Simulation summary

We ran HSE06, on the structure from r2SCAN+U, of the electrons alone, at long wavelengths on BaMg₂Mo₃O₁₂ (R-3c, No. 167) and found that its HSE06 refractive index is 1.657 and its birefringence Δn calculated with HSE06 is 0.025. We ran HSE06, on the structure from HSE06, of the electrons alone on Li2SrCaF6 (Cm) and found that its HSE06 refractive index is 1.469 and its birefringence Δn calculated with HSE06 is 0.021. When chalcopyrite CuBSe2 (I-42d) is calculated with HSE06, on the structure from HSEsol, of the electrons alone, at long wavelengths, the HSE06 refractive index is 2.793 and the birefringence Δn calculated with HSE06 is 0.031. We ran HSE06, on the structure from HSEsol, of the electrons alone, at long wavelengths on Ag3Mg8Al3S14 (P21) and found that its HSE06 refractive index is 2.049 and its birefringence Δn calculated with HSE06 is 0.032. When sodium yttrium sulfide (NaYS₂) (R-3m, No. 166) is calculated with HSE06, on the structure from r2SCAN+rVV10, of the electrons alone, at long wavelengths, the HSE06 refractive index is 2.153 and the birefringence Δn calculated with HSE06 is 0.227. We ran HSE06, on the structure from r2SCAN+U, of the electrons alone, at long wavelengths on scheelite-type BaMoO4 (I41/a) and found that its HSE06 refractive index is 1.804 and its birefringence Δn calculated with HSE06 is 0.008.